Calculated properties

With GGA-PBEsol, we obtain for Mo2IrCo in P3m1 a net magnetization of 0.2 Bohr magnetons per atom.
With GFN1-xTB (tight binding), we obtain for rutile titanium dioxide in P42/mnm, No. 136 (under uniaxial strain of -1% in the [001] direction) a ΔE vs. the undeformed cell of 0.754 meV atom⁻¹ and an axial stress under uniaxial loading (tensile positive) of -2.639 GPa.